First-principles data

| formula | case | method | remark | fundamental frequency in the Morse oscillator model [cm⁻¹] |
|---|---|---|---|---|
| α-cristobalite SiO2(101) with 4.9 single silanols per nm² | band of the O-H stretch of weakly hydrogen-bonded OH bonded to Si (one mode per cell) at the reacting site before the step O-Ru(C5H5)(CO)2* + H2O → O-Ru(OH)(CO)2* + CpH (earlier: RuCpEt(CO)2 binds at O-H and loses Et as C2H6), 1.6 nm² cell | r2SCAN+rVV10 | such values missed their lab check in r2SCAN+rVV10; rough for a hydrogen-bonded group | 3636 |
| β-Si₃N₄(0001) with surface densities of 6.0 nm⁻² for NH₂ and 6.0 nm⁻² for NH | band of the less bonded N-H stretch of hydrogen-bonded NH2 bonded to Hf and Si (one mode per cell) at the reacting site after the step N-H* + HfCl4 → N-HfCl3* + HCl, cell area 1.5 nm² | r2SCAN+rVV10 | such values missed their lab check in r2SCAN+rVV10; the product may have lower forms; rough for a hydrogen-bonded group | 3312 |